## (001)-oriented Au3Sn2Ge2 surface in C2/m, 12.5 Å thick layer
hybrid DFT (HSE06) results
near-Fermi-level density of states (DOS, window half-width ≈ 0.2 eV): 0.376 states/eV per atom

## Ti5Co3Al2 in P4/mmm, (110) surface, 8.1 Å film
DFT-PBEsol results
remark: doubtful: two programs disagree under PBEsol
near-Fermi-level density of states (DOS, window half-width ≈ 0.2 eV): 0.986 states/eV per atom

## (010)-oriented Y6RhZn5 surface in Cmmm, 22.2 Å thick layer
HISS results
near-Fermi-level density of states (DOS, window half-width ≈ 0.2 eV): 0.555 states/eV per atom

## Co2PtNi2 in I4/mmm
DFT (r2SCAN) results
near-Fermi-level density of states (DOS, window half-width ≈ 0.2 eV): 0.995 states/eV per atom
spin polarization around the Fermi energy: -67.40 %
largest on-site spin moment: 1.989 Bohr magnetons

## (100)-oriented LaRh2SbAs surface in P4/nmm, 8.8 Å thick layer
DFT-PBEsol results
near-Fermi-level density of states (DOS, window half-width ≈ 0.2 eV): 0.622 states/eV per atom

## Fe2CuAl3, film with its surfaces parallel to the (110) planes, about 8 Å thick, with manganese in place of the outermost copper
DFT-PBEsol results
near-Fermi-level density of states (DOS, window half-width ≈ 0.2 eV): 0.860 states/eV per atom
spin polarization around the Fermi energy: -44.89 %
largest on-site spin moment: 2.999 Bohr magnetons

## (110)-oriented Nb4Ru5Zn surface in P4/mmm, 4.4 Å thick layer
hybrid DFT (HSE06) results
remark: doubtful
near-Fermi-level density of states (DOS, window half-width ≈ 0.2 eV): 0.593 states/eV per atom

## Ca2ScO3, film with its surfaces parallel to the (001) planes, approx. thickness: 10 Å, orientation: {110} (parent cubic basis)
HSE12s results
near-Fermi-level density of states (DOS, window half-width ≈ 0.2 eV): 0.240 states/eV per atom